tetragonal VRh₂Ga (No. 139)
functional: DFT-PBEsol
elastic constant C12: 208.2 GPa
elastic constant C13: 199.0 GPa
elastic constant C33: 330.2 GPa
elastic constant C44: 89.60 GPa
largest spin moment on one atom: 0.213 μB
Poisson's ratio (Hill average): 0.345

cubic MnRhCoSi (No. 216)
functional: DFT-PBEsol
elastic constant C12: 195.7 GPa
elastic constant C44: 117.9 GPa
largest spin moment on one atom: 3.295 μB
Poisson's ratio (Hill average): 0.330
longitudinal speed of sound in a polycrystal: 6.489 km/s
transverse speed of sound in a polycrystal: 3.271 km/s

cubic Fe₂NiGa (No. 216)
functional: DFT-PBEsol
elastic constant C12: 182.7 GPa
elastic constant C44: 138.7 GPa
largest spin moment on one atom: 2.623 μB
Poisson's ratio (Hill average): 0.339

MnRu2As (Fm-3m)
functional: DFT-PBEsol
elastic constant C12: 184.8 GPa
elastic constant C44: 110.2 GPa
largest spin moment on one atom: 3.317 μB
Poisson's ratio (Hill average): 0.318
longitudinal speed of sound in a polycrystal: 6.035 km/s
transverse speed of sound in a polycrystal: 3.119 km/s

RhCo (I41/amd)
functional: DFT-PBEsol
elastic constant C12: 175.7 GPa
elastic constant C13: 176.3 GPa
elastic constant C33: 376.3 GPa
elastic constant C44: 168.4 GPa
largest spin moment on one atom: 1.444 μB
Poisson's ratio (Hill average): 0.272

Zr3Fe (P4/mmm)
functional: DFT-PBEsol
elastic constant C12: 72.90 GPa
elastic constant C13: 80.37 GPa
elastic constant C33: 165.1 GPa
elastic constant C44: 34.97 GPa
largest spin moment on one atom: 0.688 μB
Poisson's ratio (Hill average): 0.340

cubic Hf₂FeCu (No. 225)
functional: DFT-PBEsol
elastic constant C12: 132.3 GPa
elastic constant C44: 58.41 GPa
largest spin moment on one atom: 0.480 μB
Poisson's ratio (Hill average): 0.355
longitudinal speed of sound in a polycrystal: 4.255 km/s
transverse speed of sound in a polycrystal: 2.015 km/s

rhombohedral RuCoNi₂ (No. 166)
functional: DFT-PBEsol
elastic constant C12: 197.4 GPa
elastic constant C13: 134.9 GPa
elastic constant C33: 452.2 GPa
elastic constant C44: 114.7 GPa
largest spin moment on one atom: 1.712 μB
Poisson's ratio (Hill average): 0.294

cubic MnPtCuAl (No. 216)
functional: DFT (r2SCAN)
elastic constant C12: 154.1 GPa
elastic constant C44: 97.69 GPa
largest spin moment on one atom: 3.969 μB
Poisson's ratio (Hill average): 0.382

tetragonal CoPt₄Pd (No. 123)
functional: DFT-PBEsol
elastic constant C12: 146.9 GPa
elastic constant C13: 211.5 GPa
elastic constant C33: 331.8 GPa
elastic constant C44: 101.6 GPa
Poisson's ratio (Hill average): 0.349
longitudinal speed of sound in a polycrystal: 4.544 km/s

tetragonal Hf₂CrRh (No. 123)
functional: DFT-PBEsol
elastic constant C12: 138.5 GPa
elastic constant C13: 117.0 GPa
elastic constant C33: 290.6 GPa
elastic constant C44: 71.92 GPa
largest spin moment on one atom: 1.026 μB
Poisson's ratio (Hill average): 0.316

cubic NbFeIrAl (No. 216)
functional: DFT-PBEsol
elastic constant C12: 212.1 GPa
elastic constant C44: 107.1 GPa
largest spin moment on one atom: 1.057 μB
Poisson's ratio (Hill average): 0.370
longitudinal speed of sound in a polycrystal: 5.420 km/s
transverse speed of sound in a polycrystal: 2.459 km/s